DFT results

PET-OMat-S (machine-learned potential) run on hexagonal LaAl₃Ge₂ [P6₃/mmc], zinc at the aluminum position (7-fold site), site fraction 1/18 finished: substitution energy = -0.01 eV
r2SCAN run on tetragonal RuCoCu₂ [P4/mmm] (remark: doubtful) finished: C44 = 105.9 GPa, ν_VRH = 0.383, longitudinal acoustic velocity (polycrystalline average) = 5.136 km/s, polycrystalline shear wave velocity = 2.238 km/s, Debye temperature derived from elastic moduli = 327.4 K
PBEsol run on (101̄1)-oriented hexagonal Co₅Ge₃ surface [P6₃/mcm], 9.3-Å-thick slab finished: E_surf = 1.91 J/m^2
HSE06 run on (101̄0)-oriented trigonal La₆RhCo₂ surface [P3̄1m], 12.1-Å-thick slab finished: DOS within ~0.2 eV of E_F = 0.870 states/eV per atom
mBEEF run on triclinic In₂Al₄As₃Sb₃ [P1], tin at the arsenic position (next to 3 Al and 1 In), site fraction 1/6 (remark: doubtful: it includes the strain energy of another functional's geometry) finished: substitution energy = 1.71 eV
HISS run on HfSnS2Se2 [C2/m], Sb substituting for Sn (next to 4 S and 2 Se), 1 in 4 (remark: doubtful) finished: total magnetic moment per cell = 0.500 μB, maximum local spin moment = 0.075 μB
r2SCAN run on (100)-oriented monoclinic LaAu₆ surface [C2/c], 7.7-Å-thick slab (remark: doubtful) finished: DOS within ~0.2 eV of E_F = 0.265 states/eV per atom
PBEsol run on Pt4NiCu5, (100) film, about 13 Å thick (on the ordered crystal's own axes), with Co for the outermost Cu finished: avg. NN distance r_NN = 2.511 Å, thickness between the outermost atoms = 11.46 Å, shortest interatomic distance between a substituted site and the remainder of the film = 2.449 Å
PBEsol run on MgY2Ag5 [I4/mmm], neutral Ag vacancy (next to 8 Ag, 2 Mg and 4 Y), 32-atom cell finished: DOS within ~0.4 eV of E_F = 0.569 states/eV per atom
PBEsol run on Si [Ia-3], (110) surface, 7.0 Å film, hydrogen-capped finished: valence band maximum below the vacuum level = 4.66 eV
r2SCAN run on Hf4PdCu [P4/mmm], (110) surface, 6.7 Å film finished: DOS within ~0.2 eV of E_F = 0.921 states/eV per atom
r2SCAN+SOC run on Hf10In3Sb3 [P-62m], Zn substituting for In, 1 in 6 finished: DOS within ~0.4 eV of E_F = 0.576 states/eV per atom
PET-MAD-S 1.6 (machine-learned potential) run on orthorhombic TiAu₂Zn₂ [Cmcm] finished: Hill-averaged shear modulus G_H = 28.41 GPa, VRH Young's modulus = 79.28 GPa, ν_VRH = 0.396, longitudinal acoustic velocity (polycrystalline average) = 3.709 km/s, polycrystalline shear wave velocity = 1.541 km/s, Debye temperature derived from elastic moduli = 206.4 K
HSE06 run on Sc3Se2S [Immm], (100) surface, 7.5 Å film finished: vacuum work function = 3.07 eV
r2SCAN run on (110)-oriented cubic CaYAuAg surface [F4̄3m], 5.0-Å-thick slab finished: DOS within ~0.2 eV of E_F = 0.925 states/eV per atom
HSE06 run on Pt4CuAg [I-4m2] (remark: doubtful: it includes the strain energy of another functional's geometry) finished: mixing enthalpy with respect to Fd3̄m Pt₂Ag and Fd3̄m Pt₂Cu = 3.504 meV per atom
WC run on (100)-oriented tetragonal Cu₂InAlS₄ surface [I4̄2m], 10.8-Å-thick slab finished: valence band maximum below the vacuum level = 4.69 eV
vdW-DF3-opt2 run on (101)-oriented tetragonal Hf₄NiSn surface [P4/mcc], 6.3-Å-thick slab (remark: doubtful: it includes the strain energy of another functional's geometry) finished: E_surf = 1.79 J/m^2
HSE06 run on triclinic Ge₃SSeTe [P1], neutral lithium at an interstitial site, supercell size: 36 atoms, reference: pure elements (remark: doubtful: it includes the strain energy of another functional's geometry) finished: E_f = -0.50 eV
r2SCAN+D3(BJ)-ATM run on monoclinic RbPO₃ (rubidium polyphosphate) [P2₁/c], (100) face, 11.9-Å-thick slab finished: valence band maximum below the vacuum level = 6.48 eV
M06-SX run on monoclinic Ca₆SeTe₂S₃ [C2] (remark: doubtful: it includes the strain energy of another functional's geometry) finished: mixing enthalpy with respect to C2/m Ca₆SeTe₅ and C2/m Ca₆SeS₅ = 47.58 meV per atom
PBEsol run on monoclinic Lu₄Te₃S₃O [C2] finished: volume = 23.7 A^3/atom
PBEsol run on AlSCl, neutral vacant sulfur site in a sheet, 36-site supercell (remark: doubtful) finished: valence band maximum below the vacuum level = 7.66 eV
HSE06 run on tetragonal Zr₃Se [I4̄] finished: computed band gap = 0.00 eV
r2SCAN run on Sc6In2O [Fm-3m], neutral O vacancy, 36-atom cell, from the pure elements finished: E_f = 6.49 eV
r2SCAN run on Zr2NiCu3Si4 [P-4m2] finished: DOS within ~0.4 eV of E_F = 0.233 states/eV per atom
r2SCAN run on TeSe₂, neutral vacant selenium site in a sheet, 36-site supercell (remark: doubtful: the cells may differ in a second way, such as a distortion that only some of them made, so their differences needn't come from the stated change) finished: thickness between the outermost atoms = 3.493 Å, maximum host-atom displacement Δr_max = 0.385 Å
PBEsol+DMFT run on BaCrNiAs2 [I-4m2] finished: largest persistent d-electron local moment in the paramagnet = 2.223 μB, largest instantaneous d-shell magnetic moment = 2.942 μB
MACE-MPA-0 (machine-learned potential) run on monoclinic PbCd₂Se₃ [C2/c] finished: min. optical phonon freq. at Γ (imag. as negative) = 20.77 cm⁻¹
HSE06 run on (0001)-oriented hexagonal VRh₃ surface [P6₃/mmc], 10.7-Å-thick slab finished: computed band gap = 0.00 eV
HSE06 run on ScPtGe [Pnma], (001) surface, 14.8 Å film (remark: doubtful: it includes the strain energy of another functional's geometry) finished: E_surf = 1.91 J/m^2
r2SCAN run on (010)-oriented monoclinic NiCu₂Sn₄ surface [C2/m], 10.3-Å-thick slab finished: avg. NN distance r_NN = 2.559 Å, separation of the film's two opposite outermost atomic planes = 8.370 Å, minimum distance between any two atoms = 2.503 Å